First-principles data

Q: What does transition-state theory on RPBE with r2SCAN+rVV10's prefactor give for one adsorbed platinum atom at a step with a triangular microfacet (B type) on the (111) surface of aluminum (remark: the same calculation in r2SCAN+rVV10 missed its lab check on barriers; the adatom is metastable, as it's lower once it enters or rearranges the surface)?
A: The jump rate per path over the step edge to the lower terrace at 25 °C is 240 s⁻¹, the jump rate per path over the step edge to the lower terrace at 100 °C is 24000 s⁻¹, the jump rate per path over the step edge to the lower terrace at 250 °C is 4.6e+06 s⁻¹ and the jump rate per path over the step edge to the lower terrace at 400 °C is 8.5e+07 s⁻¹.

Q: What does PBEsol on r2SCAN+rVV10 geometries give for a shorted capacitor of polar (Pca21) Hf0.5Zr0.5O2 (001) between O-ended RuO2(100) electrodes (8 cation planes thick, ordered alloy, rutile RuO2 strained to fit the film, abrupt single-domain model, polarization counted from cubic fluorite, with 1 O added for each outermost cation at its top interface, at the top electrode) (remark: the same calculation in r2SCAN+rVV10 missed its lab check; carriers spilled into the film in r2SCAN+rVV10, so barriers and fields reflect a pinned band edge, not the interface; sensitive to spin; includes any change in the interface's bonding)?
A: The change in electron Schottky barrier height on polarization reversal (P away from minus toward the electrode) is -1.17 eV.